Relaxed structures from a DFT study of V on Si's site near the interface of SiO2 on the polar faces of 4H-SiC

They can include metastable forms and reference structures, such as a clean host or a free molecule. Learned potentials proposed many of the starting structures, and made any amorphous part.

A periodic cell (C91H8O63Si119V, charge -1), relaxed in r2SCAN:
282
Lattice="11.0972 0 0 -0.4268 11.089 0 -0.8096 0.6209 25.9901" pbc="T T T"
C 4.033 4.626 0.503
C 0.989 5.278 0.644
C 3.141 7.647 0.621
C 4.914 1.637 0.673
C 6.029 6.836 0.718
C 8.308 9.151 0.708
C 10.842 0.176 0.779
C 7.941 1.085 0.752
C 1.864 2.396 0.782
C 9.978 3.095 0.832
C 6.985 3.886 0.812
C 0.179 8.398 0.772
C 5.291 9.832 0.795
C 2.305 10.585 0.764
Si 10.728 6.614 0.947
C 8.96 6.082 1.149
Si 3.598 2.905 1.242
Si 2.724 5.864 1.163
Si 5.694 5.116 1.322
V 7.789 7.352 1.335
Si 7.02 10.359 1.287
Si 1.447 0.689 1.394
Si 6.565 2.185 1.38
Si 0.584 3.614 1.387
Si 4.833 8.106 1.356
Si 1.87 8.843 1.35
Si 9.991 9.56 1.397
Si 4.013 11.054 1.378
Si 9.612 1.403 1.515
Si 8.672 4.325 1.452
C 2.734 5.856 3.12
C 3.6 2.91 3.175
C 5.701 5.12 3.22
C -0.246 6.582 3.177
C 4.844 8.093 3.237
C 1.882 8.821 3.236
C 7.007 10.336 3.209
C 1.448 0.683 3.275
C 6.568 2.16 3.265
C 0.598 3.627 3.266
C 8.701 4.34 3.317
C 7.824 7.354 3.327
C 9.981 9.542 3.272
C 4.01 11.046 3.258
C 9.578 1.399 3.351
Si 2.316 4.144 3.817
Si 4.419 6.356 3.83
Si 1.431 7.071 3.797
Si 9.584 7.785 3.846
Si 6.145 0.442 3.878
Si 3.162 1.192 3.865
Si 0.188 1.917 3.924
Si 8.275 2.636 3.923
Si 5.285 3.399 3.86
Si 10.427 4.895 3.853
Si 7.423 5.609 3.869
Si 6.559 8.597 3.861
Si 3.572 9.316 3.878
Si 0.596 10.037 3.884
Si 8.706 10.76 3.909
C 2.323 4.137 5.738
C 4.432 6.356 5.74
C 1.469 7.082 5.731
C 6.145 0.428 5.773
C 3.163 1.185 5.772
C 0.179 1.909 5.804
C 8.273 2.632 5.801
C 5.29 3.39 5.763
C 10.422 4.865 5.762
C 7.416 5.601 5.769
C 9.571 7.817 5.764
C 6.558 8.587 5.766
C 3.582 9.316 5.774
C 0.602 10.041 5.783
C 8.701 10.763 5.794
Si 1.459 0.679 6.407
Si 9.559 1.402 6.398
Si 6.563 2.147 6.394
Si 3.589 2.906 6.392
Si 0.615 3.646 6.375
Si 8.711 4.372 6.373
Si 5.708 5.123 6.371
Si 2.735 5.86 6.375
Si -0.236 6.59 6.36
Si 7.849 7.34 6.355
Si 4.859 8.08 6.382
Si 1.881 8.8 6.385
Si 9.99 9.534 6.396
Si 6.992 10.29 6.41
Si 4.013 11.036 6.399
C 7.846 7.343 8.245
C 1.46 0.679 8.303
C 9.561 1.399 8.274
C 6.561 2.136 8.279
C 3.594 2.896 8.297
C 0.625 3.639 8.265
C 8.715 4.367 8.261
C 5.707 5.121 8.259
C 2.739 5.852 8.285
C -0.23 6.591 8.251
C 4.866 8.073 8.282
C 1.887 8.804 8.286
C 9.994 9.544 8.291
C 6.997 10.292 8.305
C 4.015 11.03 8.301
Si 6.976 3.869 8.847
Si 9.146 6.124 8.831
Si 7.858 0.928 8.928
Si 4.863 1.662 8.948
Si 1.89 2.411 8.929
Si 10.023 3.117 8.858
Si 4.013 4.62 8.923
Si 1.034 5.357 8.913
Si 6.149 6.842 8.895
Si 3.168 7.574 8.922
Si 0.179 8.307 8.905
Si 8.281 9.054 8.909
Si 5.291 9.793 8.931
Si 2.312 10.529 8.921
Si -0.681 11.273 8.916
C 10.037 3.102 10.725
C 6.97 3.856 10.703
C 9.148 6.126 10.687
C 7.864 0.93 10.842
C 1.892 2.416 10.842
C 4.022 4.617 10.836
C 1.036 5.35 10.831
C 6.152 6.837 10.798
C 3.177 7.574 10.834
C 0.179 8.302 10.803
C 8.283 9.051 10.809
C 5.295 9.791 10.839
C 2.311 10.53 10.815
C -0.682 11.28 10.814
C 4.865 1.657 10.881
Si 8.718 4.362 11.115
Si 1.458 0.681 11.42
Si 5.756 5.1 11.4
Si -0.272 6.567 11.407
Si 7.868 7.305 11.399
Si 1.882 8.805 11.43
Si 10 9.548 11.409
Si 7.008 10.284 11.449
Si 9.574 1.432 11.465
Si 6.591 2.171 11.462
Si 3.586 2.908 11.508
Si 0.589 3.629 11.466
Si 2.749 5.851 11.464
Si 4.887 8.066 11.472
Si 4.007 11.004 11.488
C 8.726 4.342 12.842
C 1.466 0.681 13.28
C 5.803 5.084 13.285
C -0.297 6.537 13.314
C 7.889 7.274 13.3
C 1.867 8.8 13.309
C 10.005 9.562 13.283
C 7.013 10.279 13.339
C 6.607 2.178 13.401
C 0.553 3.63 13.425
C 2.771 5.864 13.375
C 4.907 8.058 13.419
C 4.009 10.983 13.413
C 9.573 1.456 13.452
C 3.572 2.925 13.474
Si 7.624 5.442 13.814
Si 8.344 2.883 13.9
Si 10.183 4.797 13.868
Si 4.543 6.303 13.936
Si 1.408 7.076 13.912
Si 9.585 7.818 13.863
Si 0.607 10.048 13.899
Si 8.718 10.779 13.948
Si 6.162 0.424 13.968
Si 3.154 1.151 13.972
Si 0.215 1.878 14.008
Si 5.336 3.415 13.976
Si 6.651 8.528 13.976
Si 3.547 9.219 14.044
Si 2.238 4.197 14.051
C 8.706 4.412 15.167
H 1.247 7.15 15.359
O 9.528 7.945 15.497
O 0.664 10.214 15.548
O 6.074 0.393 15.585
O 2.955 1.03 15.605
O 5.501 3.626 15.611
O 4.784 6.169 15.569
O 6.976 8.561 15.613
O 8.722 10.517 15.584
O 0.427 1.663 15.671
O 1.996 4.475 15.671
O 3.326 8.94 15.666
Si 8.474 9.004 16.148
Si 1.53 0.547 16.232
H 8.685 4.452 16.253
Si 5.185 4.92 16.533
Si 6.244 0.701 17.143
H 10.411 1.728 17.1
Si 2.397 5.127 17.106
O 2.428 6.744 17.109
Si 3.082 8.234 17.121
O 7.47 1.733 17.321
O 3.882 4.58 17.428
O 4.905 1.414 17.719
O 6.282 5.282 17.66
O 8.741 8.941 17.717
O 4.546 8.146 17.791
O 1.23 11.5 17.83
O 6.094 10.364 17.875
O 10.033 1.496 17.96
O 2.103 9.101 18.076
O 1.499 4.552 18.322
Si 8.621 2.116 18.389
O 8.721 3.742 18.486
Si 5.58 9.031 18.649
O 8.953 6.453 18.692
Si 8.394 7.957 18.948
Si 1.48 10.322 18.941
Si 4.576 2.179 19.11
O 6.78 8.033 19.07
O 3.007 2.539 19.196
Si 5.902 5.011 19.255
O 5.5 3.454 19.38
Si 8.722 5.036 19.465
Si 1.915 3.639 19.614
O 0.055 10.011 19.622
O 8.186 1.429 19.79
H 4.859 5.903 19.751
O 4.838 9.526 19.982
O 7.253 5.182 20.133
O 0.565 2.93 20.158
O 2.501 10.666 20.174
O 4.988 1.137 20.264
O 9.065 8.552 20.277
O 9.844 4.806 20.591
Si 4.058 10.752 20.668
O 2.534 4.548 20.828
Si -0.982 9.656 20.813
Si 8.695 1.136 21.295
Si -0.461 3.558 21.262
O 9.265 10.938 21.322
O 1.3 6.694 21.627
O 9.58 2.435 21.725
O -0.143 8.967 22.015
Si 1.765 5.204 22.106
O 7.364 0.92 22.216
O 4.518 10.673 22.214
O 0.499 4.196 22.417
Si 0.366 7.57 22.635
O -0.862 6.554 22.94
Si 5.635 11.496 23.076
O 2.609 5.434 23.458
O 5.24 1.517 23.88
O 1.251 7.852 23.967
O 8.84 4.614 24.199
O 9.738 2.133 24.345
O 4.217 3.694 24.266
O 5.077 6.018 24.32
O 3.99 8.267 24.283
O 2.323 10.127 24.322
O 8.71 10.459 24.329
O 6.161 10.554 24.257
O -0.015 11.356 24.332
O 2.648 1.604 24.371
Si 9.88 5.906 24.38
O 6.771 8.182 24.425
Si 3.705 5.157 24.622
Si 4.104 2.198 24.785
Si 2.462 8.578 24.761
Si 10.042 0.63 24.907
Si 5.327 7.523 24.864
Si 7.366 9.682 24.869
Si 1.484 11.358 24.914
Si 8.78 3.228 25.091
O 0.134 5.416 25.217
O 9.439 7.176 25.229
O 7.432 2.203 25.344
H 0.974 3.032 25.678
H 6.228 4.495 25.71
H -0.614 9.149 25.674
H 4.45 10.458 25.692

A periodic cell (C91H8O63Si119V, net moment 1 μB), relaxed in r2SCAN:
282
Lattice="11.0972 0 0 -0.4268 11.089 0 -0.8096 0.6209 25.9901" pbc="T T T"
C 9.624 5.684 0.363
C 4.112 4.616 0.502
C 4.972 1.647 0.626
C 3.159 7.626 0.634
C 10.893 0.068 0.746
C 7.11 3.925 0.749
C 1.137 5.208 0.749
C 6.012 6.878 0.65
C 8.272 9.18 0.66
C 7.983 1.066 0.753
C 1.946 2.335 0.762
C 10.117 2.934 0.794
C 0.179 8.252 0.779
C 5.304 9.834 0.779
C 2.335 10.543 0.752
Si 3.666 2.889 1.226
Si 2.842 5.835 1.192
V 7.806 7.373 1.227
Si 6.631 2.206 1.338
Si 8.868 4.216 1.317
Si 5.775 5.134 1.272
Si -0.097 6.502 1.347
Si 4.848 8.115 1.335
Si 1.893 8.808 1.339
Si 7.021 10.367 1.278
Si 1.488 0.634 1.375
Si 0.686 3.516 1.405
Si 9.993 9.479 1.365
Si 4.047 11.056 1.351
Si 9.679 1.298 1.501
C 2.791 5.835 3.133
C 6.619 2.156 3.224
C 3.65 2.891 3.157
C 8.785 4.345 3.203
C 5.76 5.109 3.177
C -0.2 6.542 3.22
C 7.903 7.313 3.234
C 4.889 8.077 3.215
C 1.917 8.797 3.224
C 10.018 9.508 3.247
C 7.045 10.318 3.193
C 4.052 11.037 3.232
C 1.49 0.653 3.256
C 9.63 1.363 3.332
C 0.658 3.583 3.271
Si 5.337 3.387 3.835
Si 2.376 4.115 3.823
Si 7.478 5.58 3.815
Si 4.483 6.34 3.821
Si 1.517 7.059 3.829
Si 6.609 8.57 3.817
Si 6.187 0.432 3.857
Si 3.205 1.174 3.852
Si 0.236 1.875 3.924
Si 8.33 2.624 3.865
Si 10.48 4.826 3.868
Si 9.611 7.783 3.855
Si 3.62 9.306 3.861
Si 0.634 10.015 3.875
Si 8.742 10.734 3.898
C 6.187 0.414 5.749
C 5.335 3.376 5.736
C 2.368 4.117 5.732
C 7.469 5.581 5.721
C 4.48 6.338 5.724
C 1.511 7.063 5.729
C 9.614 7.794 5.749
C 6.61 8.559 5.725
C 3.203 1.167 5.756
C 0.222 1.886 5.795
C 8.321 2.626 5.752
C 10.467 4.841 5.751
C 3.624 9.3 5.755
C 0.64 10.022 5.769
C 8.743 10.742 5.777
Si 7.889 7.316 6.341
Si 1.502 0.659 6.402
Si 9.598 1.386 6.38
Si 6.608 2.134 6.37
Si 3.636 2.886 6.384
Si 0.662 3.62 6.375
Si 8.752 4.353 6.36
Si 5.756 5.105 6.351
Si 2.785 5.838 6.374
Si -0.195 6.568 6.361
Si 4.905 8.063 6.365
Si 1.924 8.789 6.382
Si 10.03 9.519 6.391
Si 7.032 10.27 6.39
Si 4.055 11.022 6.388
C 8.75 4.352 8.24
C 5.747 5.108 8.238
C -0.194 6.575 8.24
C 7.881 7.326 8.225
C 1.497 0.664 8.291
C 9.593 1.386 8.254
C 6.601 2.124 8.255
C 3.632 2.881 8.284
C 0.662 3.623 8.255
C 2.777 5.838 8.274
C 4.904 8.061 8.262
C 1.924 8.79 8.274
C 10.028 9.528 8.277
C 7.03 10.275 8.283
C 4.051 11.017 8.285
Si 10.056 3.102 8.848
Si 7.011 3.854 8.835
Si 9.179 6.109 8.822
Si 7.89 0.913 8.914
Si 4.901 1.648 8.938
Si 1.927 2.396 8.924
Si 4.052 4.605 8.915
Si 1.07 5.342 8.908
Si 6.183 6.828 8.884
Si 3.206 7.561 8.915
Si 0.214 8.295 8.899
Si 8.312 9.04 8.899
Si 5.325 9.78 8.922
Si 2.348 10.517 8.916
Si -0.648 11.26 8.906
C 10.064 3.092 10.711
C 6.998 3.846 10.688
C 9.175 6.116 10.674
C 7.891 0.919 10.826
C 1.921 2.405 10.832
C 4.052 4.606 10.825
C 1.065 5.339 10.82
C 6.18 6.827 10.785
C 3.206 7.564 10.823
C 0.206 8.291 10.791
C 8.307 9.042 10.797
C 5.322 9.781 10.828
C 2.34 10.52 10.805
C -0.655 11.27 10.8
C 4.894 1.647 10.87
Si 8.745 4.352 11.107
Si 1.485 0.671 11.415
Si 5.784 5.09 11.394
Si -0.245 6.558 11.401
Si 7.894 7.296 11.393
Si 1.909 8.795 11.423
Si 10.025 9.539 11.4
Si 7.032 10.277 11.446
Si 9.6 1.422 11.455
Si 6.619 2.161 11.455
Si 3.614 2.897 11.505
Si 0.617 3.618 11.459
Si 2.777 5.84 11.458
Si 4.914 8.057 11.468
Si 4.033 10.995 11.485
C 8.749 4.337 12.832
C 1.485 0.673 13.274
C 5.824 5.078 13.277
C -0.276 6.531 13.305
C 7.909 7.269 13.292
C 1.886 8.793 13.299
C 10.024 9.556 13.271
C 7.028 10.279 13.338
C 9.594 1.451 13.435
C 6.629 2.175 13.39
C 0.575 3.622 13.415
C 2.792 5.855 13.366
C 4.927 8.052 13.415
C 4.026 10.978 13.409
C 3.592 2.916 13.473
Si 7.646 5.436 13.808
Si 8.365 2.877 13.89
Si 10.205 4.79 13.86
Si 4.562 6.296 13.933
Si 1.429 7.069 13.903
Si 9.604 7.813 13.858
Si 0.625 10.041 13.895
Si 8.738 10.777 13.937
Si 6.174 0.429 13.976
Si 3.169 1.141 13.979
Si 0.234 1.87 14
Si 5.357 3.41 13.972
Si 6.67 8.525 13.974
Si 3.562 9.214 14.042
Si 2.255 4.192 14.051
C 8.73 4.405 15.158
H 1.267 7.143 15.35
O 9.545 7.949 15.49
O 0.669 10.206 15.543
O 6.04 0.452 15.592
O 2.955 1.016 15.613
O 5.516 3.623 15.606
O 4.793 6.16 15.564
O 6.996 8.568 15.609
O 8.743 10.524 15.571
O 0.433 1.656 15.664
O 1.995 4.478 15.668
O 3.321 8.945 15.66
Si 8.495 9.014 16.141
Si 1.525 0.536 16.241
H 8.71 4.447 16.244
Si 5.185 4.91 16.533
H 10.388 1.772 17.073
Si 2.397 5.13 17.106
O 2.445 6.746 17.101
Si 3.066 8.248 17.12
Si 6.197 0.776 17.154
O 7.423 1.817 17.31
O 3.877 4.561 17.42
O 6.272 5.284 17.664
O 8.764 8.971 17.709
O 4.86 1.485 17.762
O 4.525 8.198 17.798
O 1.193 11.487 17.847
O 9.997 1.547 17.929
O 6.06 10.432 17.872
O 2.063 9.093 18.075
O 1.488 4.591 18.332
Si 8.592 2.172 18.372
O 8.722 3.791 18.533
Si 5.569 9.085 18.637
O 8.952 6.493 18.704
Si 8.381 7.996 18.937
O 6.768 8.073 19.021
Si 1.458 10.308 18.963
Si 4.542 2.241 19.169
O 2.989 2.657 19.344
Si 5.881 5.053 19.262
O 5.496 3.496 19.434
Si 8.7 5.094 19.498
Si 1.853 3.748 19.683
H 4.823 5.945 19.727
O 0.072 9.976 19.723
O 8.147 1.452 19.751
O 4.86 9.565 19.995
O 7.224 5.257 20.144
O 0.506 3.016 20.212
O 2.503 10.667 20.169
O 4.955 1.173 20.301
O 9.008 8.595 20.284
O 9.79 4.889 20.67
Si 4.051 10.771 20.676
O 2.336 4.751 20.896
Si 10.051 9.681 20.858
Si 8.646 1.177 21.256
Si -0.542 3.608 21.314
O 9.235 11.004 21.302
O 9.48 2.49 21.72
O 0.818 6.678 21.898
O 7.322 0.947 22.172
Si 1.564 5.275 22.235
O -0.386 9.006 22.175
O 4.499 10.681 22.233
O 0.376 4.18 22.546
Si 0.034 7.651 22.925
Si 5.597 11.574 23.04
O 2.511 5.571 23.514
O 9.83 6.897 23.595
O 5.208 1.656 23.761
O 1.066 7.965 24.13
O 4.048 3.724 24.194
O 8.87 4.445 24.177
O 3.857 8.137 24.2
O 6.559 8.369 24.206
O 9.779 1.984 24.285
O 5.089 6.001 24.291
O 2.413 10.119 24.337
O 8.704 10.357 24.292
O 6.145 10.775 24.317
O 0.018 11.196 24.321
O 2.625 1.581 24.369
Si 3.673 5.207 24.595
Si 4.072 2.232 24.728
Si 9.684 5.762 24.753
Si 5.263 7.546 24.775
Si 2.413 8.566 24.779
Si 7.269 9.748 24.807
Si 1.513 11.312 24.901
Si 9.649 11.583 24.867
Si 8.843 3.062 25.059
O 7.468 2.132 25.34
O 0.126 5.513 25.306
H 6.298 4.523 25.643
H 1.033 2.986 25.66
H -0.639 8.87 25.674
H 4.469 10.462 25.677
O 7.8 7.16 25.912

A periodic cell (C91H8O63Si119V, net moment 1 μB), relaxed in r2SCAN:
282
Lattice="11.0972 0 0 -0.4268 11.089 0 -0.8096 0.6209 25.9901" pbc="T T T"
C 4.051 4.607 0.499
C 4.931 1.623 0.647
C 3.164 7.619 0.617
C 7.96 1.046 0.738
C 0.986 5.285 0.712
C 9.232 5.994 0.74
C 6.065 6.815 0.681
C 8.305 9.118 0.698
C 10.867 0.108 0.76
C 1.888 2.37 0.759
C 10.021 3.026 0.772
C 7.026 3.877 0.772
C 0.182 8.284 0.798
C 5.306 9.809 0.782
C 2.32 10.553 0.755
Si 3.622 2.883 1.233
Si 2.76 5.842 1.164
Si 6.591 2.169 1.348
Si 5.719 5.101 1.299
V 7.86 7.304 1.28
Si 4.867 8.081 1.337
Si 1.894 8.812 1.338
Si 7.028 10.334 1.282
Si 1.466 0.656 1.379
Si 0.608 3.567 1.377
Si 8.741 4.289 1.37
Si -0.219 6.575 1.42
Si 10 9.507 1.387
Si 4.033 11.034 1.362
Si 9.638 1.351 1.491
C 2.753 5.838 3.12
C 6.593 2.148 3.235
C 3.62 2.892 3.161
C 8.737 4.353 3.245
C 5.726 5.103 3.196
C 4.873 8.07 3.218
C 1.904 8.801 3.228
C 7.031 10.315 3.198
C 4.034 11.031 3.241
C 1.471 0.664 3.259
C 9.603 1.383 3.326
C 0.619 3.604 3.256
C -0.221 6.565 3.274
C 7.875 7.334 3.274
C 10.005 9.521 3.265
Si 5.309 3.382 3.845
Si 2.341 4.121 3.817
Si 7.441 5.594 3.843
Si 4.449 6.337 3.823
Si 1.497 7.067 3.844
Si 6.588 8.573 3.839
Si 6.169 0.428 3.865
Si 3.185 1.174 3.857
Si 0.211 1.891 3.917
Si 8.299 2.63 3.883
Si 10.445 4.84 3.882
Si 9.586 7.8 3.888
Si 3.604 9.303 3.866
Si 0.622 10.024 3.883
Si 8.726 10.748 3.9
C 5.312 3.378 5.745
C 2.343 4.123 5.731
C 7.442 5.592 5.742
C 4.454 6.341 5.728
C 1.493 7.07 5.743
C 6.584 8.569 5.744
C 6.168 0.417 5.757
C 3.184 1.171 5.76
C 0.201 1.895 5.793
C 8.297 2.63 5.766
C 10.442 4.848 5.763
C 9.591 7.807 5.774
C 3.606 9.302 5.761
C 0.623 10.028 5.776
C 8.724 10.752 5.781
Si 1.482 0.667 6.405
Si 9.579 1.394 6.387
Si 6.586 2.137 6.379
Si 3.612 2.891 6.387
Si 0.639 3.627 6.38
Si 8.728 4.36 6.371
Si 5.73 5.109 6.36
Si 2.763 5.842 6.381
Si -0.215 6.576 6.372
Si 7.865 7.327 6.358
Si 4.883 8.066 6.375
Si 1.907 8.795 6.391
Si 10.012 9.53 6.402
Si 7.013 10.277 6.4
Si 4.036 11.024 6.393
C 8.731 4.358 8.25
C 5.727 5.112 8.246
C -0.212 6.581 8.25
C 7.862 7.332 8.238
C 1.479 0.67 8.295
C 9.577 1.392 8.26
C 6.582 2.128 8.263
C 3.613 2.886 8.287
C 0.644 3.628 8.26
C 2.759 5.841 8.281
C 4.885 8.064 8.27
C 1.907 8.796 8.282
C 10.012 9.536 8.287
C 7.014 10.281 8.292
C 4.034 11.021 8.29
Si 6.993 3.859 8.842
Si 9.162 6.115 8.831
Si 7.874 0.919 8.921
Si 4.883 1.652 8.943
Si 1.909 2.402 8.928
Si 10.039 3.107 8.855
Si 4.034 4.609 8.921
Si 1.053 5.346 8.915
Si 6.165 6.832 8.893
Si 3.188 7.565 8.921
Si 0.197 8.301 8.906
Si 8.296 9.046 8.908
Si 5.308 9.784 8.927
Si 2.331 10.523 8.92
Si -0.664 11.267 8.913
C 10.05 3.096 10.717
C 6.984 3.849 10.695
C 9.161 6.12 10.682
C 7.878 0.923 10.832
C 1.907 2.41 10.836
C 4.037 4.61 10.83
C 1.051 5.343 10.826
C 6.166 6.83 10.792
C 3.192 7.568 10.828
C 0.193 8.296 10.798
C 8.295 9.045 10.804
C 5.309 9.784 10.832
C 2.326 10.524 10.809
C -0.669 11.275 10.806
C 4.88 1.651 10.873
Si 8.731 4.355 11.113
Si 1.471 0.676 11.418
Si 5.771 5.093 11.399
Si -0.259 6.562 11.407
Si 7.881 7.3 11.399
Si 1.895 8.799 11.428
Si 10.012 9.543 11.406
Si 7.02 10.279 11.449
Si 9.586 1.427 11.461
Si 6.605 2.164 11.459
Si 3.6 2.902 11.507
Si 0.603 3.622 11.464
Si 2.763 5.844 11.464
Si 4.901 8.06 11.472
Si 4.021 10.998 11.486
C 8.738 4.339 12.838
C 1.476 0.677 13.276
C 5.814 5.08 13.281
C -0.287 6.534 13.311
C 7.899 7.271 13.297
C 1.876 8.796 13.304
C 10.015 9.559 13.277
C 7.02 10.279 13.338
C 9.583 1.453 13.442
C 6.618 2.176 13.394
C 0.564 3.626 13.42
C 2.782 5.859 13.371
C 4.918 8.055 13.417
C 4.018 10.98 13.408
C 3.582 2.921 13.471
Si 7.635 5.438 13.813
Si 8.354 2.879 13.896
Si 10.194 4.793 13.866
Si 4.552 6.298 13.935
Si 1.419 7.073 13.909
Si 9.595 7.816 13.863
Si 0.617 10.045 13.898
Si 8.728 10.778 13.943
Si 6.168 0.426 13.972
Si 3.163 1.147 13.972
Si 0.225 1.874 14.004
Si 5.346 3.412 13.974
Si 6.66 8.527 13.976
Si 3.555 9.216 14.042
Si 2.246 4.194 14.053
C 8.718 4.407 15.164
H 1.258 7.147 15.356
O 9.536 7.949 15.495
O 0.67 10.213 15.545
O 6.056 0.424 15.589
O 2.958 1.028 15.605
O 5.508 3.623 15.608
O 4.788 6.163 15.567
O 6.985 8.566 15.611
O 8.732 10.523 15.577
O 0.429 1.662 15.666
O 1.993 4.477 15.671
O 3.324 8.941 15.661
Si 8.484 9.012 16.145
Si 1.531 0.547 16.232
H 8.698 4.448 16.249
Si 5.183 4.912 16.533
Si 6.22 0.741 17.149
H 10.399 1.746 17.099
Si 2.396 5.129 17.109
O 2.436 6.745 17.107
Si 3.075 8.241 17.119
O 7.447 1.777 17.315
O 3.877 4.567 17.423
O 4.883 1.452 17.743
O 6.274 5.28 17.663
O 8.75 8.962 17.714
O 4.539 8.17 17.789
O 1.222 11.506 17.833
O 6.076 10.4 17.874
O 10.013 1.524 17.958
O 2.088 9.103 18.071
O 1.495 4.574 18.334
Si 8.602 2.147 18.384
O 8.719 3.77 18.514
Si 5.573 9.059 18.64
O 8.946 6.479 18.697
Si 8.386 7.984 18.944
Si 1.471 10.324 18.942
Si 4.555 2.209 19.142
O 6.774 8.059 19.052
O 2.99 2.587 19.272
Si 5.882 5.035 19.259
O 5.486 3.479 19.416
Si 8.701 5.073 19.48
O 0.053 10.014 19.642
Si 1.883 3.689 19.651
H 4.833 5.93 19.736
O 8.153 1.448 19.776
O 4.839 9.543 19.982
O 7.229 5.225 20.14
O 0.528 2.985 20.196
O 2.494 10.668 20.172
O 4.969 1.154 20.286
O 9.041 8.581 20.282
O 9.805 4.865 20.634
Si 4.048 10.76 20.667
Si 10.087 9.689 20.814
O 2.447 4.63 20.876
Si 8.665 1.164 21.277
Si -0.516 3.599 21.288
O 9.248 10.982 21.312
O 9.52 2.473 21.724
O 1.096 6.703 21.731
O -0.223 9.019 22.064
O 7.344 0.931 22.208
Si 1.665 5.242 22.164
O 4.506 10.667 22.218
O 0.411 4.225 22.486
Si 0.223 7.63 22.732
Si 5.616 11.513 23.058
O 10.014 6.752 23.161
O 2.533 5.494 23.507
O 5.223 1.547 23.848
O 1.152 7.915 24.033
O 8.873 4.421 24.074
O 4.122 3.686 24.219
O 3.938 8.188 24.236
O 9.769 2.002 24.306
O 5.073 5.98 24.297
O 2.398 10.117 24.333
O 8.718 10.355 24.323
O 6.154 10.611 24.271
O 0.007 11.214 24.33
O 2.618 1.582 24.366
Si 9.655 5.827 24.428
O 6.698 8.214 24.371
Si 3.678 5.158 24.606
Si 4.075 2.193 24.755
Si 5.294 7.499 24.823
Si 2.447 8.56 24.756
Si 7.321 9.68 24.848
Si 1.503 11.314 24.904
Si 9.642 11.604 24.887
Si 8.81 3.095 25.037
O 7.451 2.123 25.323
O -0.044 5.629 25.27
O 8.626 6.723 25.308
H 0.999 3.001 25.654
H 6.241 4.483 25.667
H -0.649 8.865 25.693
H 4.467 10.443 25.679
